Calculated properties

Crystal & Symmetry & Case & Method & Result \\
\hline
CsAgF3 & I4/mcm & (101) surface, ending in half a plane of CsF over F & DFT-r2SCAN & moment within spheres of topmost atoms (Ag) 0.27 μB \\
CsTi₂Cl₇ (100) surface & P2₁/m & top layer Cs, then Cl & r2SCAN+U+rVV10 & moment within spheres of topmost atoms (Ti) 0.78 μB \\
Heusler Co₂VSn (110) surface & - & top layer Co₂VSn, then Co₂VSn & DFT-r2SCAN & moment within spheres of topmost atoms (Co) 1.27 μB; moment within spheres of topmost atoms (V) 0.49 μB \\
NH₄NaMnP₂O₇·3H₂O (010) surface & Cc & top layer H, then 2 H & r2SCAN+U & moment within spheres of topmost atoms (Mn) 4.27 μB \\